Calculated properties

Task: estimate the result of a mean-field microkinetic model on optB88-vdW//rev-vdW-DF2 (worse than guessing on published processes) for thermal ALD of Ir on Ir(211) using sequential pulses of Ir(acac)3, O₃ and H₂ (doses: 10 Pa for 2 s then 100 Pa for 10 s then 100 Pa for 10 s, with 5 s purges, acac: acetylacetonate) (remark: this model missed its lab check; every site acts as a step edge in the model; the model has no sink for the precursor's carbon, so any that stays limits growth; no growth of Ir; that may be false, as this functional puts deposition too far uphill).
Answer: net Ir growth per cycle (100 °C) 0.00 atoms/nm²